Ti2VSbN [Cmcm] by r2SCAN meta-GGA -> net magnetic moment μ 0.0 μ_B/atom
C14H18N2Ni2O14 [P-1] by r²SCAN+U+rVV10 shifted to the HSE06 gap -> refractive index at 589 nm in a direction 28° from the b axis 1.67, index of refraction at 46° to the a-axis for a wavelength of 589 nm 1.76, n (λ = 589 nm, E at 37° to c) 1.82
Li4FeSnO6 [C2] by r²SCAN+U -> cell volume per atom 9 Å^3/atom
strontium orthogermanate [Pna21] by r2SCAN meta-GGA -> elastic constant C44 43.9 GPa, elastic constant C55 35.1 GPa, elastic constant C66 45.7 GPa
Y4AuC2Bi [P-6m2] by r2SCAN meta-GGA -> bulk modulus K 86 GPa
La3Cu4Ge2 [C2/m] by r2SCAN meta-GGA -> N_5d(E_F) of La in states/(eV·La atom) 0.48, N_4f(E_F) of La in states/(eV·La atom) 0.060, N_3d(E_F) of Cu in states/(eV·Cu atom) 0.049, N_4s(E_F) of Ge in states/(eV·Ge atom) 0.011, N_4p(E_F) of Ge in states/(eV·Ge atom) 0.25
Ba2AlSbAs [P21/m] by r²SCAN+rVV10 -> absolute value of eQV_zz/h at the antimony nucleus 184 MHz, highest zero-field quadrupole resonance frequency of the Sb nuclei 52.9 MHz, main component V_zz of the EFG tensor at As -9.40 ×10²¹ V/m², EFG asymmetry parameter η at the As site 0.93, absolute value of eQV_zz/h at the arsenic nucleus 70.7 MHz, highest zero-field quadrupole resonance frequency of the As nuclei 40.1 MHz
Sr2Pd2Zn15 [R-3m] by r2SCAN meta-GGA -> formation enthalpy -0.3 eV per atom
Tl3Cu2NiBr9 [P-3m1] by r²SCAN+U+rVV10 -> 6s orbital population per Tl atom (occupied states) 2.0, Tl 6s-band center vs. E_F (occupied states) -3.37 eV, 6p orbital population per Tl atom (occupied states) 0.8, 3d orbital population per Cu atom (occupied states) 9.6, Cu 3d-band center vs. E_F (occupied states) -2.93 eV, 3d orbital population per Ni atom (occupied states) 8.4
YNi3Rh2 [Cmmm] by r2SCAN meta-GGA -> interband contribution to ε_2 at 3 eV 13, interband contribution to ε_2 at 5 eV 5.6
Rb3Mn2Cl8 [C2/m] by r²SCAN+U+rVV10 -> 4p orbital population per Rb atom (occupied states) 6.0, Rb 4p-band center vs. E_F (occupied states) -9.28 eV, 3d orbital population per Mn atom (occupied states) 5.1, Mn 3d-band center vs. E_F (occupied states) -2.94 eV, 3p orbital population per Cl atom (occupied states) 5.6, Cl 3p-band center vs. E_F (occupied states) -2.01 eV
Te3Se [Pmmn] by r²SCAN+rVV10 -> Fermi-level density of states g(E_F) in the presence of SOC 0.31 per eV per atom
Pd2IrS2 [Ibam] by r2SCAN meta-GGA -> density of electronic states at ε_F 0.35 per eV per atom
Cs3Bi2PuS6 [C2/m] by r²SCAN+rVV10 -> NN Pu–S separation 2.82 Å, NN Bi–S separation 2.85 Å, NN Cs–S separation 3.46 Å
Sr2PtAmO6 [P21/c] by r2SCAN meta-GGA -> main component V_zz of the EFG tensor at Sr -4.51 ×10²¹ V/m², EFG asymmetry parameter η at the Sr site 0.40, absolute value of eQV_zz/h at the strontium nucleus 33.3 MHz, highest zero-field quadrupole resonance frequency of the Sr nuclei 5.47 MHz
CdPd2(PO4)2 [Fddd] by HSE06 hybrid DFT -> theoretical direct gap E_g^dir 2.63 eV, theoretical band-gap energy (incl. SOC) 2.62 eV
AuAlTe2 [Ibam] by r²SCAN+rVV10 -> main component V_zz of the EFG tensor at Al 0.39 ×10²¹ V/m², EFG asymmetry parameter η at the Al site 0.35, absolute value of eQV_zz/h at the aluminum nucleus 1.39 MHz, highest zero-field quadrupole resonance frequency of the Al nuclei 0.409 MHz, main component V_zz of the EFG tensor at Te -10.5 ×10²¹ V/m², EFG asymmetry parameter η at the Te site 0.96
AuGa4S7 [Pmn21] by r²SCAN+rVV10 shifted to the HSE06 gap -> theoretical absorption onset relative to the band gap 0.02 eV, direct absorption onset at α = 10 μm⁻¹ 0.75 eV, limiting efficiency of a 0.5-micrometre-thick solar cell based on the direct absorption spectrum 19.5 %
Sr4MnP4 [P42/nmc] by r²SCAN+rVV10 -> formation enthalpy -1.1 eV per atom
BaNi5Ge2 [Immm] by r2SCAN meta-GGA -> ω_p 3.34 eV, square root of the mean-square Fermi velocity 3.28 ×10⁵ m/s, ρ·λ 15.7 ×10⁻¹⁶ Ω m², lowest plasma frequency ω_p 2.89 eV, highest plasma frequency ω_p in any direction 3.84 eV, resistivity–mean free path product along the best axis 13.5 ×10⁻¹⁶ Ω m²
TaMnNi6 [P4/mmm] by r2SCAN meta-GGA (remark: metallic, and in good metals electrons carry most of the heat) -> B/G 2.08, longitudinal sound velocity v_L 5.73 km/s, shear-wave speed c_s 3.10 km/s, average sound speed v_avg 3.46 km/s, Θ_D 455 K, minimal lattice thermal conductivity (k_min) 1.3 W/(m·K)
Ca2Ni3Ge5 [Ibam] by r2SCAN meta-GGA -> real dielectric function ε_1(633 nm) -2.7, imaginary part of the dielectric function at 633 nm 15
CrCo4Al5 [P4/mmm] by r2SCAN meta-GGA -> G 111 GPa, Young's modulus of elasticity 267 GPa, Poisson ratio (ν) 0.20, density ρ 5.82 g cm⁻³, modulus of hydrostatic compression 147 GPa, universal anisotropy index A^U 0.86
CaMgCu2Si2 [P-3m1] by r2SCAN meta-GGA -> main component V_zz of the EFG tensor at Si 4.35 ×10²¹ V/m², EFG asymmetry parameter η at the Si site 0.00